| crystal | symmetry | system | method | minimum Nb/Ta site-exchange energy [eV] |
|---|---|---|---|---|
| TaNb5InSb | Pmm2 | elements: Nb and Ta | DFT (r2SCAN) | -0.01 |